r2SCAN molecular dynamics run on β-Si₃N₄(0001) with a density of 6.0 nm⁻² F and 6.0 nm⁻² NH, one impact of a neutral 25 eV Ar atom, incident at 90° to the surface plane, undeflected path 0.15 Å from H and 0.52 Å from N, respectively 0.7 Å above and 0.2 Å below the highest host atom, depth positive below that atom, target temperature 0 K (remark: one trajectory, not a mean) finished: projectile–nearest-atom separation at 1.2 fs = 2.96 Å, projectile–nearest-atom separation at 7.1 fs = 2.31 Å, projectile–nearest-atom separation at 13 fs = 1.70 Å, projectile–nearest-atom separation at 19 fs = 1.39 Å, projectile–nearest-atom separation at 26.7 fs = 1.64 Å, projectile–nearest-atom separation at 27.6 fs = 1.57 Å